Formula	Space group	System	Functional	Remark	Result
Sc2HfTe5	C2/m, no. 12	-	r2SCAN+rVV10	-	density 6.12 g/cm³; energy above competing phases 43 meV/atom; cohesive energy 4.68 eV/atom
ErPt	Pnma, no. 62	(210) surface	DFT-r2SCAN	-	work function 3.49 eV
RbBa4Au5	Cmcm, no. 63	-	DFT-PBE	-	density 7.67 g/cm³; energy above competing phases 15 meV/atom; cohesive energy 3.01 eV/atom; states at Fermi level 0.62 per eV per atom
Ho3Ir3Ga8	Immm, no. 71	-	DFT-r2SCAN	4f moments left out	magnetic moment 0.00 μB/atom
CoPt4CuAl2	I4/mmm	-	DFT-r2SCAN	-	largest atomic moment 2.02 μB; magnetisation 0.00 T; size of the spin polarisation at Fermi level 0.0 %; lead of parallel spins over the best other order -53 meV per magnetic atom
Pt6Bi2P	I4/mmm, no. 139	-	DFT-PBE	-	density 16.11 g/cm³; energy above competing phases 27 meV/atom; cohesive energy 4.89 eV/atom; states at Fermi level 0.52 per eV per atom
lithium-doped ZnO with a dopant concentration of 10^18 cm⁻³, grown at 800 °C with anion share 0.9 and a hydrogen partial pressure of 10^−2 bar	-	-	r2SCAN	hydrogen from H2 or its compound with the anion, whichever gives it the lower chemical potential	Fermi level at 300 K 0.177 eV; acceptor level 0.234 eV; log10 of the solubility per cm³ 20.47; supersaturation -0.897 eV
rhombohedral perovskite BiAlO3	-	-	DFT-HSE06	-	volume 11.1 Å³/atom
La3AsS3	R3c	-	DFT-r2SCAN	-	formation energy -2.32 eV/atom
TlGaO2	R32, no. 155	(0001) surface	HSE06, with the vacuum from r2SCAN	-	ionisation energy by HSE06 5.80 eV; electron affinity by HSE06 2.48 eV
L12 PdCu3	Pm-3m	-	DFT-PBE	-	formation energy -0.10 eV/atom
BeScAlO4	Pnma, no. 62	-	DFT-r2SCAN	-	magnetic moment 0.00 μB/atom
ScWO4F	C2/c, no. 15	-	DFT-r2SCAN	-	volume 16.0 Å³/atom
MgHfPd	P4/nmm, no. 129	-	DFT-r2SCAN	-	magnetic moment 0.00 μB/atom
Cs4GeO4	C2/c	-	B3LYP	-	calculated band gap 4.17 eV
RbNa3Li2Sb2	R-3m, no. 166	-	r2SCAN+rVV10	-	formation energy -0.57 eV/atom
Th2PtSi3	Imm2	(101) surface	r2SCAN+rVV10	-	surface energy 1.73 J/m2
Co2Ni3Zn4	P2/m, no. 10	-	DFT-r2SCAN	-	magnetic moment 0.00 μB/atom
RaPaF7	P2_1/m, no. 11	-	DFT-r2SCAN	-	density 6.66 g/cm³; energy above competing phases -126 meV/atom; cohesive energy 5.69 eV/atom
LaIr	Cmcm	(111) surface	r2SCAN+rVV10	-	work function 3.52 eV
CaAcGe3	Cmcm, no. 63	(010) surface	DFT-r2SCAN	-	surface energy 0.53 J/m2
K2PdO2	Immm, no. 71	(013) surface	r2SCAN+rVV10	-	surface energy 0.80 J/m2
La3Sb	Pm-3m, no. 221	(111) surface	DFT-PBE	-	work function 2.91 eV
CsRbLi2O2	C2/m	-	optB86b-vdW	-	magnetic moment 0.00 μB/atom